Computed values

1. a-InGaZnO4 (cooling rate 270 K/ps), O atom (bonded to 1 In, 1 Ga and 1 Zn at 2.01 to 2.12 Å), quenched sample no. 3, free of defects: HSE06 on r2SCAN geometries (remark: such values missed their lab check; a learned potential made the glass) ¹⁷O quadrupolar coupling constant C_Q 3.28 MHz